Task: estimate the DD-PBE0 on HSE06 geometries result for the (Si(Ge)–S(Ge)) defect complex in germanium (at the measured lattice, charge +1, spin 1/2, about Cs symmetry, nucleus: Ge with 4 Ge at 2.44 to 2.45 Å, 3.92 Å from the atom with the most spin) (remark: the isotropic part lacks core polarization).
Answer: a_iso(⁷³Ge) -17.6 MHz and ⁷³Ge dipolar hyperfine constant T (A∥ = a_iso + 2T) -1.42 MHz

Task: estimate the RPBE//r2SCAN+rVV10 result for initially bare α-Al2O3(1-102), after replacing 1.6 O per nm² by 2 Cl each (1.22 nm² cell) (remark: a rebuilt layer, which a real surface needn't reach).
Answer: vacuum-level shift ΔE_vac from the unmodified surface, with the slab-interior potential as reference 0.98 eV

Task: estimate the r2SCAN+rVV10 result for non-polar orthorhombic (Pbcn) Hf0.75Zr0.25O2 with Ge on 3.12% of the cation sites (stress-free, one quasi-random Hf23Zr8GeO64 cell) (remark: not checked against measurements).
Answer: shortest pseudocubic lattice parameter 4.913 angstrom, intermediate pseudocubic lattice constant 5.188 angstrom and longest pseudocubic axis 5.684 angstrom

Task: estimate the r2SCAN+rVV10 result for a single Cu adatom on the Pt(100) surface (remark: this method missed its lab check on barriers).
Answer: adatom migration barrier for hopping in the most favourable direction 0.829 eV and activation energy for adatom exchange with a surface atom 0.796 eV

Task: estimate the r2SCAN+rVV10//rev-vdW-DF2 result for SiCl₄* → SiCl₃* + Cl* on Si-terminated tetragonal MoSi₂(112) with 8.1 Cl/nm² preadsorbed (1.24 nm² cell) (remark: the same calculation in rev-vdW-DF2 missed its lab check on clean surfaces' barriers; the surface itself rearranges; the layer has a lower arrangement that the search missed; the saddle has no imaginary mode on a rigid slab; the layer rearranges into a higher form than its reference, and a lower one may exist; may include a further rebuilding of the surface; the saddle is mainly another motion than the bond's breaking).
Answer: activation energy (Ea) relative to the adsorbed reactant state 2.74 eV

Q: What does r2SCAN ΔSCF give for an O atom (neighbours Ga at 1.95 Å (which has 4 O), Ga at 2.02 Å (5 O), Zn at 2.03 Å (4 O), Ga at 2.09 Å (5 O); 2.08 Å from the defect) at an O vacancy holding one H (charge -1; as H on metal; the missing O was bonded to 1 In, 1 Ga and 2 Zn; nearest metals Zn at 1.9 Å, Zn at 2.0 Å, Ga at 2.2 Å, In at 2.2 Å and Ga at 3.4 Å) in amorphous InGaZnO_x (In/Ga/Zn molar ratio 1/4/1) (remark: not checked against measurements; a learned potential made the glass; metals trap two of the electrons, and in HSE06 such forms are almost never as stable as charge +1; includes a lasting rearrangement of the glass; without the cell's charged background, about 0.2 eV higher per unit of positive charge)?
A: The O 1s BE shift vs. mean O BE of the defect-free film is 0.92 eV.

Q: What does rev-vdW-DF2 on r2SCAN+rVV10 geometries give for the reaction Si-O + NH3 → Si-NH2 + H-O of one molecule with one Si-O bond in low-density non-crystalline SiO₂ (at one 1.63 Å bond picked as typical, with the attacked Si bonded to 4 O, and the leaving O to 2 Si at an angle of 136° to the bond) (remark: the same calculation in r2SCAN+rVV10 missed its lab check on reaction energies; the glass is a bond-switching model)?
A: The energy of reaction from the separated gas molecule and glass, negative when energetically favored is 0.86 eV.

Q: What does HSE06 on r2SCAN geometries give for a Zn atom (neighbours O at 1.90, 1.92 and 2.05 Å; nearest metal Zn at 2.88 Å; 2.09 Å from the defect) at an O vacancy with one H 4.0 Å away (charge 0; as H on metal; the missing O was bonded to 2 In and 2 Zn; the metals nearest to the vacant site are Ga at 1.8 Å, In at 2.0 Å, Zn at 2.1 Å, Zn at 2.8 Å and Zn at 3.3 Å) in amorphous InGaZnO_x (In/Ga/Zn molar ratio 1/1/2) (remark: a learned potential made the glass; this form is never the stable one in HSE06)?
A: The s-channel spin population in the atom's projector augmented-wave sphere is 0.008 electrons, the p component of the local spin magnetization in the PAW sphere is 0.022 electrons and the d-projected spin population within the atomic PAW sphere is 0.015 electrons.